Calculated properties

| Compound | Space group | Case | experiment | Functional | Remark | Result |
|---|---|---|---|---|---|---|
| N on O's site in amorphous In-Zn oxide (In:Zn = 1:3) | - | at an O site originally bonded to Zn at 2.02 Å, In at 2.11 Å, In at 2.11 Å, In at 2.45 Å | - | HSE06 hybrid DFT | a learned potential made the glass; not checked against measurements, and a related check on crystals missed; one site in one model | transition level above valence band (+1/-1) 1.56 eV |
| zinc blende InP | No. 216 | Mo replacing In (Mo_In) | - | r2SCAN+rVV10 with HSE06 band edges | less sure for a partly filled d or f shell; a charge may not be stable | transition level above valence band (0/-1) 1.41 eV; transition level below conduction band (0/-1) 0.01 eV |
| zinc blende CdTe | No. 216 | Fe replacing Cd (Fe_Cd) | CdTe (F-43m): defect level above the valence band 0.6 eV (for Fe, donor, isolated impurity) | r2SCAN+rVV10 with HSE06 band edges | spin-orbit coupling matters here, and is left out; less sure for a partly filled d or f shell; this method missed its lab check | transition level above valence band (+1/0) 0.44 eV; transition level below conduction band (+1/0) 1.14 eV |
| ferroelectric orthorhombic ZrO2 | - | Pt at an interstitial site (Pt_i) | - | r2SCAN with HSE06 band edges | a lower state may be missing; spin-orbit coupling matters here, and is left out; less sure for a partly filled d or f shell; an unsure finite-size correction; the host's gap may be too narrow | transition level above valence band (+4/+2) 1.68 eV; transition level below conduction band (+4/+2) 3.82 eV |
| oxygen ad-atom on a free-standing TiS3 sheet one layer thick | - | - | - | rev-vdW-DF2 | the same atoms are lower as another defect; such values missed their lab check | transition level above valence band (+1/0) -0.21 eV; transition level below conduction band (+1/0) 0.50 eV; transition level relative to the vacuum level (+1/0) -5.79 eV |
| rutile SnO2 | P42/mnm | Nb on Sn's site | - | DD-RSH-CAM | less sure for a partly filled d or f shell; the host's gap may be too wide; this method missed its lab check | transition level above valence band (+1/0) 3.99 eV; transition level below conduction band (+1/0) 0.16 eV |
| 2H-MoS2 | - | Mn replacing Mo (Mn_Mo) | - | HSE06 hybrid DFT | less sure for a partly filled d or f shell; this method missed its lab check | transition level above valence band (+1/0) 0.13 eV; transition level below conduction band (+1/0) 1.32 eV; transition level above valence band (0/-1) 0.68 eV; transition level below conduction band (0/-1) 0.77 eV |
| α-quartz SiO2 | No. 154 | Ag at an interstitial site (Ag_i), net magnetization 1 μB (q = 0), 0 μB (q = -1), metastable geometry for q = 0 | - | DD-r2SCAN | one charge is never the lowest (negative U) | transition level above valence band (0/-1) 5.71 eV; transition level below conduction band (0/-1) 4.87 eV |
| sinoite (Si2N2O) | - | B replacing Si (B_Si), lowest formation energy configuration for each q | - | HSE06 hybrid DFT | not checked against measurements | transition level above valence band (0/-1) 1.06 eV; pressure coefficient of the transition level's height above the valence band (0/-1) 13 meV/GPa; pressure coefficient of the transition level's depth below the conduction band (0/-1) 45 meV/GPa |
| CuAu-ordered AlGaAs2 | - | Mo replacing Al (Mo_Al), alloy with an ordered atomic arrangement | - | DD-RSH-CAM | less sure for a partly filled d or f shell | transition level above valence band (+1/0) 1.02 eV; transition level below conduction band (+1/0) 1.01 eV; transition level above valence band (0/-1) 1.65 eV; transition level below conduction band (0/-1) 0.38 eV |
| interstitial Ga in a bond-switching model of normal-density amorphous SiO2 | - | mean of per-cell minimum-energy sites | - | PBEsol on r2SCAN geometries | not checked against measurements; the glass is a bond-switching model; inside a band | transition level above valence band (+3/+1) -0.09 eV |
| β-Ga2O3 | - | Hf replacing Ga (Hf_Ga), 4i Wyckoff site, 6 O neighbours, mean distance 2.00 Å | - | HSE06 + a hydrogenic model with r2SCAN's band mass | spin-orbit coupling matters here, and is left out; less sure for a partly filled d or f shell; the host's gap may be too narrow; this method missed its lab check | transition level above valence band (+1/0) 4.19 eV; transition level below conduction band (+1/0) 0.03 eV |